Calculated properties

PET-OMat-S (machine-learned potential) gives YScSi (I4/mmm) an isotropic shear modulus μ (Hill approximation) of 46.11 GPa, a VRH Young's modulus of 113.3 GPa, a single-crystal elastic constant C11 of 113.2 GPa, a single-crystal elastic constant C12 of 46.59 GPa, a single-crystal elastic constant C13 of 39.59 GPa and a single-crystal elastic constant C33 of 151.2 GPa.
SevenNet-l3i5 (machine-learned potential) gives Mn2CoInN (P4/mmm, no. 123) an isotropic shear modulus μ (Hill approximation) of 56.66 GPa, a VRH Young's modulus of 152.9 GPa, a single-crystal elastic constant C11 of 328.8 GPa, a single-crystal elastic constant C12 of 164.5 GPa, a single-crystal elastic constant C13 of 72.37 GPa and a single-crystal elastic constant C33 of 276.0 GPa.
SevenNet-l3i5 (machine-learned potential) predicts that La4RuAg3 (Pmm2, no. 25) has an isotropic shear modulus μ (Hill approximation) of 10.68 GPa, a VRH Young's modulus of 30.03 GPa, a Poisson's ratio (Voigt–Reuss–Hill average) of 0.406, a longitudinal sound speed in the polycrystalline material of 3.042 km s⁻¹, a transverse elastic wave velocity in the polycrystal of 1.209 km s⁻¹ and an elastic-constant Debye temperature TD of 134.5 K.
PET-OMat-S+D3(BJ) (machine-learned potential) predicts that Cr2S3Se (P3m1, no. 156) has an isotropic shear modulus μ (Hill approximation) of 35.69 GPa, a VRH Young's modulus of 88.20 GPa, a single-crystal elastic constant C11 of 189.1 GPa, a single-crystal elastic constant C12 of 64.91 GPa, a single-crystal elastic constant C13 of 16.39 GPa and a single-crystal elastic constant C33 of 49.67 GPa.
MACE-MPA-0 (machine-learned potential) gives TiZrCr (Imma, no. 74) an isotropic shear modulus μ (Hill approximation) of 36.46 GPa, a VRH Young's modulus of 99.61 GPa, a Poisson's ratio (Voigt–Reuss–Hill average) of 0.366, a longitudinal sound speed in the polycrystalline material of 5.277 km s⁻¹, a transverse elastic wave velocity in the polycrystal of 2.427 km s⁻¹ and an elastic-constant Debye temperature TD of 316.1 K.
r2SCAN gives BeMg4Te5 (I-4, no. 82) an isotropic shear modulus μ (Hill approximation) of 17.09 GPa, a VRH Young's modulus of 45.08 GPa, a single-crystal elastic constant C11 of 60.09 GPa, a single-crystal elastic constant C12 of 29.66 GPa and a single-crystal elastic constant C13 of 34.33 GPa.
PET-MAD-S 1.6 (machine-learned potential) predicts that HgZn4S3Se2 (I-4m2, no. 119) has an isotropic shear modulus μ (Hill approximation) of 27.01 GPa, a VRH Young's modulus of 71.30 GPa, a single-crystal elastic constant C11 of 109.8 GPa, a single-crystal elastic constant C12 of 31.95 GPa, a single-crystal elastic constant C13 of 54.91 GPa and a single-crystal elastic constant C33 of 91.42 GPa.
PET-MAD-S 1.6 (machine-learned potential) predicts that KInS (Cmcm, no. 63) has an isotropic shear modulus μ (Hill approximation) of 13.57 GPa, a VRH Young's modulus of 35.55 GPa, a Poisson's ratio (Voigt–Reuss–Hill average) of 0.309, a longitudinal sound speed in the polycrystalline material of 3.702 km s⁻¹, a transverse elastic wave velocity in the polycrystal of 1.945 km s⁻¹ and an elastic-constant Debye temperature TD of 211.5 K.
PET-OMAD-S (machine-learned potential) gives CaCoGe (C2/m, no. 12) (under an applied pressure of 6 GPa) an isotropic shear modulus μ (Hill approximation) of 36.33 GPa, a VRH Young's modulus of 95.05 GPa, a relative enthalpy ΔH vs. the P4/nmm polymorph of 134.3 meV atom⁻¹, a Poisson's ratio (Voigt–Reuss–Hill average) of 0.308, a longitudinal sound speed in the polycrystalline material of 4.883 km s⁻¹ and a transverse elastic wave velocity in the polycrystal of 2.571 km s⁻¹.
EAM (force field) gives Ni3CuAl3 (R3m, no. 160) (remark: doubtful: it relaxed to a cell whose proportions differ from the given one's by over 8%) an isotropic shear modulus μ (Hill approximation) of 30.29 GPa, a VRH Young's modulus of 79.14 GPa, a single-crystal elastic constant C11 of 106.4 GPa, a single-crystal elastic constant C12 of 43.82 GPa, a single-crystal elastic constant C13 of 42.62 GPa and a single-crystal elastic constant C33 of 148.9 GPa.
PBEsol predicts that K2SiBr6 (I4/m, no. 87) has an isotropic shear modulus μ (Hill approximation) of 4.93 GPa, a VRH Young's modulus of 13.19 GPa, a single-crystal elastic constant C11 of 23.78 GPa, a single-crystal elastic constant C12 of 5.01 GPa and a single-crystal elastic constant C13 of 11.41 GPa.
r2SCAN gives Al5Ga3P4As4 (Cm, no. 8) an isotropic shear modulus μ (Hill approximation) of 46.49 GPa, a VRH Young's modulus of 115.3 GPa, a Poisson's ratio (Voigt–Reuss–Hill average) of 0.240, a Vickers hardness HV from an empirical formula of 7.020 GPa and a longitudinal sound speed in the polycrystalline material of 6.145 km s⁻¹.
MACE-MPA-0 (machine-learned potential) predicts that HfGaB4 (Immm, no. 71) has an isotropic shear modulus μ (Hill approximation) of 114.8 GPa, a VRH Young's modulus of 286.7 GPa, a Poisson's ratio (Voigt–Reuss–Hill average) of 0.249, a longitudinal sound speed in the polycrystalline material of 6.457 km s⁻¹, a transverse elastic wave velocity in the polycrystal of 3.733 km s⁻¹ and an elastic-constant Debye temperature TD of 576.6 K.
SevenNet-l3i5 (machine-learned potential) predicts that Sr2PtNiO6 (R-3, no. 148) has an isotropic shear modulus μ (Hill approximation) of 31.81 GPa, a VRH Young's modulus of 88.31 GPa, a single-crystal elastic constant C11 of 183.6 GPa, a single-crystal elastic constant C12 of 132.7 GPa, a single-crystal elastic constant C13 of 95.76 GPa and a single-crystal elastic constant C33 of 175.4 GPa.
SevenNet-l3i5 (machine-learned potential) predicts that Sn3SbO4F3 (R3, no. 146) has an isotropic shear modulus μ (Hill approximation) of 9.55 GPa, a VRH Young's modulus of 22.54 GPa, a single-crystal elastic constant C11 of 16.12 GPa, a single-crystal elastic constant C12 of 1.30 GPa, a single-crystal elastic constant C13 of 3.96 GPa and a single-crystal elastic constant C33 of 84.51 GPa.
PET-OMat-S (machine-learned potential) gives IrPd2 (Pnma) an isotropic shear modulus μ (Hill approximation) of 72.80 GPa, a VRH Young's modulus of 194.5 GPa, a Poisson's ratio (Voigt–Reuss–Hill average) of 0.336, a longitudinal sound speed in the polycrystalline material of 4.439 km s⁻¹, a transverse elastic wave velocity in the polycrystal of 2.206 km s⁻¹ and an elastic-constant Debye temperature TD of 299.0 K.
SevenNet-l3i5 (machine-learned potential) gives In2F3 (C2/m) an isotropic shear modulus μ (Hill approximation) of 9.21 GPa, a VRH Young's modulus of 25.51 GPa, a Poisson's ratio (Voigt–Reuss–Hill average) of 0.385, a longitudinal sound speed in the polycrystalline material of 3.187 km s⁻¹, a transverse elastic wave velocity in the polycrystal of 1.378 km s⁻¹ and an elastic-constant Debye temperature TD of 171.8 K.
MACE-MPA-0 (machine-learned potential) gives La3AuN3 (P4/mmm, no. 123) an isotropic shear modulus μ (Hill approximation) of 49.67 GPa, a VRH Young's modulus of 127.0 GPa, a single-crystal elastic constant C11 of 157.4 GPa, a single-crystal elastic constant C12 of 50.10 GPa, a single-crystal elastic constant C13 of 65.35 GPa and a single-crystal elastic constant C33 of 192.3 GPa.
PET-OMat-S (machine-learned potential) gives Cd2Fe3Ge (R-3m, no. 166) an isotropic shear modulus μ (Hill approximation) of 42.31 GPa, a VRH Young's modulus of 110.7 GPa, a single-crystal elastic constant C11 of 153.4 GPa, a single-crystal elastic constant C12 of 69.64 GPa, a single-crystal elastic constant C13 of 65.30 GPa and a single-crystal elastic constant C33 of 156.1 GPa.
MACE-MPA-0 (machine-learned potential) predicts that Cs2KVBr6 (Fm-3m) has an isotropic shear modulus μ (Hill approximation) of 3.33 GPa, a VRH Young's modulus of 9.19 GPa, a single-crystal elastic constant C11 of 28.44 GPa, a single-crystal elastic constant C12 of 5.23 GPa, a single-crystal elastic constant C44 of 0.92 GPa and a Poisson's ratio (Voigt–Reuss–Hill average) of 0.382.
PET-OMat-S (machine-learned potential) gives CrPtPd6 (P4/mmm, no. 123) an isotropic shear modulus μ (Hill approximation) of 60.40 GPa, a VRH Young's modulus of 151.7 GPa, a single-crystal elastic constant C11 of 187.1 GPa, a single-crystal elastic constant C12 of 35.90 GPa, a single-crystal elastic constant C13 of 79.94 GPa and a single-crystal elastic constant C33 of 170.4 GPa.
optB88-vdW predicts that antifluorite Li2S (Fm-3m) has an isotropic shear modulus μ (Hill approximation) of 33.78 GPa, a VRH Young's modulus of 79.79 GPa, a single-crystal elastic constant C11 of 85.03 GPa, a single-crystal elastic constant C12 of 19.98 GPa and a single-crystal elastic constant C44 of 34.65 GPa.
PET-OMat-S (machine-learned potential) predicts that Zr2CoGe (P21/m) has an isotropic shear modulus μ (Hill approximation) of 50.07 GPa, a VRH Young's modulus of 133.1 GPa, a Poisson's ratio (Voigt–Reuss–Hill average) of 0.329, a longitudinal sound speed in the polycrystalline material of 5.198 km s⁻¹, a transverse elastic wave velocity in the polycrystal of 2.624 km s⁻¹ and an elastic-constant Debye temperature TD of 334.7 K.
PET-MAD-S 1.6 (machine-learned potential) predicts that CuCd2ScTe4 (I-42m, no. 121) (lattice parameters set to CuCd2GaTe4 values) has an isotropic shear modulus μ (Hill approximation) of 8.34 GPa, a VRH Young's modulus of 23.81 GPa, a single-crystal elastic constant C11 of 60.26 GPa, a single-crystal elastic constant C12 of 52.27 GPa, a single-crystal elastic constant C13 of 51.56 GPa and a single-crystal elastic constant C33 of 61.52 GPa.
MEAM (force field) predicts that CoPd5 (R32) has an isotropic shear modulus μ (Hill approximation) of 75.60 GPa, a VRH Young's modulus of 204.8 GPa, a single-crystal elastic constant C11 of 352.0 GPa, a single-crystal elastic constant C12 of 197.2 GPa, a single-crystal elastic constant C13 of 160.8 GPa and a single-crystal elastic constant C33 of 376.0 GPa.
PET-OMat-S (machine-learned potential) predicts that Ti2CoAg (I4/mmm, no. 139) has an isotropic shear modulus μ (Hill approximation) of 39.89 GPa, a VRH Young's modulus of 107.3 GPa, a single-crystal elastic constant C11 of 148.0 GPa, a single-crystal elastic constant C12 of 103.3 GPa, a single-crystal elastic constant C13 of 98.54 GPa and a single-crystal elastic constant C33 of 143.8 GPa.
SevenNet-0 (machine-learned potential) predicts that Mn2Ge4SeTe5 (C2/m) (remark: not the ground state) has an isotropic shear modulus μ (Hill approximation) of 24.41 GPa, a VRH Young's modulus of 61.31 GPa, a Poisson's ratio (Voigt–Reuss–Hill average) of 0.256, a longitudinal sound speed in the polycrystalline material of 3.522 km s⁻¹, a transverse elastic wave velocity in the polycrystal of 2.017 km s⁻¹ and an elastic-constant Debye temperature TD of 225.9 K.
PET-OMAD-S (machine-learned potential) predicts that LiCd2GaTe4 (I-42m, no. 121) (lattice parameters set to LiCd2InTe4 values) has an isotropic shear modulus μ (Hill approximation) of 13.57 GPa, a VRH Young's modulus of 34.72 GPa, a single-crystal elastic constant C11 of 37.03 GPa, a single-crystal elastic constant C12 of 19.27 GPa, a single-crystal elastic constant C13 of 20.79 GPa and a single-crystal elastic constant C33 of 41.29 GPa.
MACE-MPA-0 (machine-learned potential) predicts that TiNb5Ga2C2 (Amm2, no. 38) (lattice parameters set to Zr5TiGa2C2 values) has an isotropic shear modulus μ (Hill approximation) of 43.39 GPa, a VRH Young's modulus of 102.8 GPa, a Poisson's ratio (Voigt–Reuss–Hill average) of 0.184, a longitudinal sound speed in the polycrystalline material of 4.111 km s⁻¹, a transverse elastic wave velocity in the polycrystal of 2.557 km s⁻¹ and an elastic-constant Debye temperature TD of 326.9 K.
MACE-MPA-0+D3(BJ) (machine-learned potential) predicts that Al6NP3As2 (Pm, no. 6) has an isotropic shear modulus μ (Hill approximation) of 36.58 GPa, a VRH Young's modulus of 97.85 GPa, a Poisson's ratio (Voigt–Reuss–Hill average) of 0.338, a Vickers hardness HV from an empirical formula of 5.523 GPa, a longitudinal sound speed in the polycrystalline material of 6.983 km s⁻¹ and a transverse elastic wave velocity in the polycrystal of 3.458 km s⁻¹.
r2SCAN predicts that AgCd2InSe4 (I-42m, no. 121) has an isotropic shear modulus μ (Hill approximation) of 14.22 GPa, a VRH Young's modulus of 39.10 GPa, a single-crystal elastic constant C11 of 63.13 GPa, a single-crystal elastic constant C12 of 46.62 GPa and a single-crystal elastic constant C13 of 46.45 GPa.
PET-OMat-S (machine-learned potential) predicts that Y2Pd2O5 (P42/m, no. 84) has an isotropic shear modulus μ (Hill approximation) of 36.22 GPa, a VRH Young's modulus of 99.78 GPa, a single-crystal elastic constant C11 of 194.6 GPa, a single-crystal elastic constant C12 of 93.89 GPa, a single-crystal elastic constant C13 of 90.11 GPa and a single-crystal elastic constant C33 of 305.1 GPa.